Computed values

PbF3 [Fm-3m] by DFT-PBEsol → computed band gap 1.79 eV
Cd$_2$SnO$_4$ [Pbam, No. 55], +3.6% shear strain between [001] and [010] by CHGNet 0.3.0+D3(BJ) (machine-learned potential) → energy relative to the unstrained cell 2.024 meV/atom, shear stress 1.343 GPa
Nb$_5$Mo$_3$ [P4/mmm, No. 123], +1% biaxial strain in the (100) plane by WC → density of states within about 0.2 eV of the Fermi level 0.799 states/eV per atom
In$_3$Ga$_4$P$_6$As [R3m, No. 160], +3% biaxial strain in the (0001) plane by DFT-r2SCAN → computed band gap 0.76 eV
Sr$_2$ZnCd$_3$Sn$_2$Si$_2$ [C2, No. 5] by DFT-HSE06 → computed band gap 0.00 eV
CsPt2Se3 [R-3m] by DFT-r2SCAN → lowest optical phonon at the zone centre (negative if imaginary) 37.05 cm⁻¹, mean lattice thermal conductivity at 300 K 2.135 W/(m K), lattice thermal conductivity across the c axis at 300 K 3.006 W/(m K), lattice thermal conductivity along the c axis at 300 K 0.393 W/(m K), mean lattice thermal conductivity at 300 K with a single isotope of each element 2.214 W/(m K)
AgInSnO$_4$ [I-4, No. 82] by DFT-PBEsol → shear modulus (Hill average) 6.88 GPa, Young's modulus (Hill average) 19.70 GPa, elastic constant C11 59.60 GPa, elastic constant C12 54.51 GPa, elastic constant C13 47.49 GPa, elastic constant C33 45.72 GPa
CuHg$_2$GaSe$_4$ [I-42m, No. 121] by DFT-PBEsol (remark: without LO-TO splitting) → highest zone-center phonon 223 cm-1
KBaAs [F-43m, No. 216] by DFT-PBEsol (remark: doubtful) → static dielectric constant 10.5
Na2YBiTeSe3 [Pm] by r²SCAN+D3(BJ)-ATM → volume 27.3 Å³/atom
La$_2$YCuO$_6$ [P2/m, No. 10] by r²SCAN+D3(BJ) → hole mass (harmonic mean over directions) 2.310 m_e
LaCuBi$_2$ [P4/nmm, No. 129] by DFT-HSE06 (remark: without LO-TO splitting) → highest zone-center phonon 139 cm-1